Calculated properties

Compound & Space group & System & Method & Remark & Result \\
\hline
Pb2Ti3O8 & C2/m & Ti vacancy, site 4h at 0 0.26 0.5 & r2SCAN+rVV10 with HSE06 band edges & further charges may be stable & E(2−/2+) - E$_{VBM}$ 0.23 eV; E$_{CBM}$ - E(2−/2+) 2.59 eV; E(4−/2−) - E$_{VBM}$ 0.48 eV; E$_{CBM}$ - E(4−/2−) 2.33 eV \\
CuC$_4$N$_2$H$_4$Cl$_2$ (001) & C2/m & Cl termination above 2 H, from the bulk band edges & r2SCAN+rVV10 & - & ionisation energy 7.12 eV \\